First-principles data

| formula | system | functional | transition-state Rh–C bond length for the bond being broken [Å] | magnitude of the TS imaginary frequency with the slab atoms held fixed [cm-1] | q_Bader(ads) at the TS [e] |
|---|---|---|---|---|---|
| reaction Rh(EtCp)(chd)* → Rh(EtCp)* + chd* on Rh(211) precovered with 11.2 H per nm² | 1.78 nm² cell, chd: 1,3-cyclohexadiene | rev-vdW-DF2 | 2.37 | 123 | -0.06 |